Simulation summary

r²SCAN predicts that TbCo2Si2 (I4/mmm) has an interband ε2 (0.5 eV) of 48, an interband ε2 (0.75 eV) of 45, an interband ε2 (1 eV) of 27, an interband ε2 (1.25 eV) of 21, an interband ε2 (1.5 eV) of 17 and an interband ε2 (2 eV) of 13.

r²SCAN gives Sr2Pd3AuGa4 (P-4m2) an interband ε2 (0.5 eV) of 95, an interband ε2 (0.75 eV) of 60, an interband ε2 (1 eV) of 38, an interband ε2 (1.25 eV) of 25, an interband ε2 (1.5 eV) of 21 and an interband ε2 (2 eV) of 11.